Task: estimate the hybrid DFT (HSE06) result for VCr2 (space group Fd-3m, #227).
Answer: electronic DOS in a window of about ±0.2 eV centered on the Fermi energy 0.702 states/eV per atom

Q: What does DFT (r2SCAN) give for BaCaLa2Ir (space group P4/mmm, #123)?
A: The electronic DOS in a window of about ±0.2 eV centered on the Fermi energy is 0.751 states/eV per atom, the ħω_p (directional average) is 2.616 eV, the Drude ħω_p (ab-plane component) is 2.572 eV, the intraband plasma energy for polarisation parallel to the c axis is 2.701 eV, the ⟨ρλ⟩ (orientational average) is 27.32 10⁻¹⁶ Ω m² and the (ρλ)_ab is 29.57 10⁻¹⁶ Ω m².